Calculated properties

VCr3 in Fm-3m
functional: OFR2
mass density: 7.41 g/cc
total density of states (TDOS) at E_F: 0.54 per eV per atom

EuMg2H6 in P4/mmm
functional: r2SCAN
mass density: 3.10 g/cc
energy relative to competing phases: -4 meV per atom
cohesive energy E_c: 2.60 eV atom⁻¹
total density of states (TDOS) at E_F: 0.01 per eV per atom

MgFeGaO4 in Imma
functional: r²SCAN+U
mass density: 4.78 g/cc
energy relative to competing phases: 38 meV per atom

ErVO3 in Pnma
functional: r2SCAN
mass density: 8.05 g/cc
energy relative to competing phases: -35 meV per atom

Na2O2 in P-62m
functional: r2SCAN
mass density: 2.67 g/cc
energy relative to competing phases: -72 meV per atom
cohesive energy E_c: 3.16 eV atom⁻¹
experimental value: density 2.55 g/cm³ (293 K)

Nd2Al3Si in P6/mmm
functional: r2SCAN
mass density: 4.80 g/cc
energy relative to competing phases: 13 meV per atom
total density of states (TDOS) at E_F: 0.32 per eV per atom

LaFe4P12 in Im-3
functional: r2SCAN
mass density: 5.13 g/cc
energy relative to competing phases: -2 meV per atom
cohesive energy E_c: 4.28 eV atom⁻¹
total density of states (TDOS) at E_F: 0.41 per eV per atom
experimental value: density 5.08 g/cm³ (X-ray density, X-ray diffraction)

Ba3LaH8 in Pm-3m
functional: PBE0
mass density: 4.06 g/cc
energy relative to competing phases: 60 meV per atom

Y2Te5O13 in P-1
functional: r²SCAN+U
mass density: 5.45 g/cc
energy relative to competing phases: -3 meV per atom

Hg2Ru2O7 in Fd-3m
functional: r2SCAN
mass density: 8.89 g/cc
energy relative to competing phases: -59 meV per atom
cohesive energy E_c: 3.90 eV atom⁻¹

AgGaO2 in Pna21
functional: r2SCAN
mass density: 6.39 g/cc
energy relative to competing phases: 89 meV per atom
cohesive energy E_c: 4.18 eV atom⁻¹

Ac3CoO6 in Cmc21
functional: r2SCAN
mass density: 7.98 g/cc
energy relative to competing phases: 25 meV per atom
cohesive energy E_c: 6.28 eV atom⁻¹

Nb7V in I4/mmm
functional: r2SCAN
mass density: 8.26 g/cc
energy relative to competing phases: 31 meV per atom
cohesive energy E_c: 6.19 eV atom⁻¹
total density of states (TDOS) at E_F: 1.25 per eV per atom

SrPd2As2 in I4/mmm
functional: r2SCAN
mass density: 7.52 g/cc
energy relative to competing phases: 1 meV per atom
cohesive energy E_c: 3.99 eV atom⁻¹
total density of states (TDOS) at E_F: 0.37 per eV per atom

SrMg2N2 in P-3m1
functional: r2SCAN
mass density: 3.80 g/cc
energy relative to competing phases: -30 meV per atom
cohesive energy E_c: 3.83 eV atom⁻¹

Sr4Bi2O in I4/mmm
functional: r²SCAN+rVV10
mass density: 5.97 g/cc
cohesive energy E_c: 3.98 eV atom⁻¹

Sc6Sb5Te in C2/m
functional: r2SCAN
mass density: 5.47 g/cc
energy relative to competing phases: -3 meV per atom
cohesive energy E_c: 4.44 eV atom⁻¹
total density of states (TDOS) at E_F: 0.23 per eV per atom

Co5Ir3 in C2/c
functional: r2SCAN
mass density: 14.76 g/cc
energy relative to competing phases: 34 meV per atom
cohesive energy E_c: 5.59 eV atom⁻¹
total density of states (TDOS) at E_F: 0.90 per eV per atom

Na3Cu2FeO6 in C2/m
functional: r²SCAN+U
mass density: 4.70 g/cc
energy relative to competing phases: 33 meV per atom

ThNi2Ge2 in I4/mmm
functional: r2SCAN
mass density: 9.81 g/cc
energy relative to competing phases: 21 meV per atom
cohesive energy E_c: 5.32 eV atom⁻¹
total density of states (TDOS) at E_F: 0.50 per eV per atom

ordered ZnSe0.5S0.5 in I-42d
functional: r2SCAN
mass density: 4.76 g/cc
energy relative to competing phases: 6 meV per atom

LiSr4B3N6 in Im-3m
functional: r2SCAN
mass density: 3.81 g/cc
energy relative to competing phases: -39 meV per atom
cohesive energy E_c: 5.28 eV atom⁻¹
experimental value: density 3.797 g/cm³ (cubic, X-ray density)

Ce3Al4Si6 in P-3m1
functional: r2SCAN
mass density: 4.24 g/cc
energy relative to competing phases: -1 meV per atom
cohesive energy E_c: 4.67 eV atom⁻¹
total density of states (TDOS) at E_F: 0.43 per eV per atom

cubic perovskite thallium magnesium trifluoride
functional: r2SCAN
mass density: 6.98 g/cc
energy relative to competing phases: -1 meV per atom
cohesive energy E_c: 4.36 eV atom⁻¹